Calculated properties

Crystal, Symmetry, System, Theory, Remark, Result
CaMg11Pd, C2/m, "neutral Pd vacancy, 52-atom cell", optB86b-vdW, -, average DOS within approximately ±0.4 eV of the Fermi level 0.493 states/eV per atom
orthorhombic ordered ZnS0.75Te0.25, Amm2, "Bi(Te), 1 in 4", r²SCAN, -, net spin magnetisation per cell 0.927 Bohr magnetons; maximum atom-resolved spin moment 0.198 Bohr magnetons
cubic Mg2Si, Fm-3m, "Ir(Mg), 1 in 32", LAK, "doubtful: the moment doesn't fit the electron count, so bands are partly filled on this k-mesh", net spin magnetisation per cell 1.998 Bohr magnetons; maximum atom-resolved spin moment 0.780 Bohr magnetons
Ag2ZnSiS4, Pc, "Sb substituting for S (site 2 of 4), 1 in 16", GGA-PBEsol, -, substitution energy 2.37 eV
tetragonal Cs4Ga2H8ClF, I4/mmm, -, PBEsol+D3, -, E_form -0.70 eV per atom
tetragonal TiHfCN, P4/mmm, -, GGA-PBEsol, -, mean atomic volume 10.7 Å^3/atom
rhombohedral La2Rh3Zn, R-3m, "neutral Zn(Rh), 24-atom cell", HSE, -, average DOS within approximately ±0.4 eV of the Fermi level 0.342 states/eV per atom
La3Pd2NiSn3, P-62m, "(10-10) surface, 6.6 Å film", r²SCAN, -, surface energy γ 1.12 J/m2
(010) orthorhombic Mg4La2NiAu surface, Amm2, 11.0 Å film, HSE, doubtful: it includes the strain energy of another functional's geometry, surface energy γ 0.96 J/m2
4Ha-TaSe2, -, "Ru(Ta) (site 1 of 3), 1 in 16", rVV10, "doubtful: the cells may differ in a second way, such as a distortion that only some of them made, so their differences needn't come from the stated change", average DOS within approximately ±0.4 eV of the Fermi level 0.582 states/eV per atom
tetragonal Ba2Rh3PdSb4, P-4m2, -, r²SCAN, -, average DOS within approximately ±0.4 eV of the Fermi level 0.603 states/eV per atom
ordered W0.5Mo0.5S2, -, "Sc(Mo) in a sheet, 1 in 6", HSE, -, calculated largest spacing between adjacent energy levels near the Fermi level 1.007 eV; calculated electronic gap between occupied and empty levels 0.000 eV
(010) orthorhombic ordered Ga0.5Al0.5As0.5Sb0.5 surface, Pmc21, 21.6 Å film, HSE, -, calculated band gap Eg 0.89 eV
(100) monoclinic W5Mo surface, C2/m, 9.5 Å film, r²SCAN, -, surface energy γ 4.35 J/m2
(110) cubic ErPd2In surface, Fm-3m, 9.4 Å film, r²SCAN, -, net spin moment 0.74 μB/atom
(11-20) hexagonal SrPdP surface, P63/mmc, 6.1 Å film, r2SCAN+SOC, -, calculated band gap Eg 0.00 eV
(100) tetragonal LaPtAlSi2 surface, I4mm, 13.0 Å film, BEEF-vdW, doubtful: it includes the strain energy of another functional's geometry, surface energy γ 1.05 J/m2
(010) orthorhombic ZrPdSn surface, Pnma, 9.0 Å film, HSE12s, -, calculated band gap Eg 0.00 eV
InGaTe, -, "film with its surfaces parallel to the (11-20) planes, about 8 Å thick, with Sc for the outermost In", HSE, -, calculated band gap Eg 0.00 eV
rhombohedral V3Cr3Ge2, R32, -, GGA-PBEsol, -, E_form -0.34 eV per atom
(100) tetragonal AlZrTaO6 surface, P42nm, 7.0 Å film, GGA-PBEsol, -, surface energy γ 1.29 J/m2
(110) monoclinic MgY2Te4 surface, C2/m, 12.2 Å film, GGA-PBEsol, -, calculated smallest valence-to-conduction band gap at the same k-point 1.333 eV
monoclinic ordered In0.25Ga0.75Se0.75S0.25, Pm, "isolated sheet, 1 layer", r2SCAN+D4, doubtful: it includes the strain energy of another functional's geometry, E_form -0.64 eV per atom
cubic MgO2, -, "Li(Mg), 1 in 16", GGA-PBEsol, -, substitution energy 3.13 eV